compound, case, theory, remark, result
Si28B6P4O75 model of BPSG with three B and two P for every 14 Si, "reaction B-O + H2S → B-SH + H-O of one molecule with one B-O bond, single site picked for low TS energy, d(B–O) = 1.37 Å, attacked B coordination 3 O, leaving O coordination 1 B + 1 Si, ∠B–O–Si = 118°", transition-state theory on r2SCAN+rVV10, not checked against measurements; the glass is a bond-switching model; the attacked bond doesn't fully break; a higher saddle may lie on the way; no tunnelling or back reaction, "log10 of the prefactor in s⁻¹ (including the zero-point term, 25 °C) 12.5; log10 of the rate constant in s⁻¹ (once the molecule is beside the bond, 400 °C) 0.7; log10 of the rate per bond in s⁻¹ (in equilibrium with the gas at 1 bar, 400 °C) -2.9; log10 of the prefactor in s⁻¹ (including the zero-point term, 400 °C) 11.9; log10 of the rate constant in s⁻¹ (once the molecule is beside the bond, 900 °C) 5.3; log10 of the rate per bond in s⁻¹ (in equilibrium with the gas at 1 bar, 900 °C) 0.5"
a-GeS2, "reaction S-S + H2O → S-OH + H-S of one molecule with one S-S bond, at one 2.05 Å bond picked for a low product, with the attacked S bonded to 2 S, and the leaving S to 1 S and 1 Ge at an angle of 98° to the bond", transition-state theory on r2SCAN+rVV10, not checked against measurements; a learned potential made the glass; no tunnelling or back reaction, "log10 of the prefactor in s⁻¹ (including the zero-point term, 900 °C) 11.0"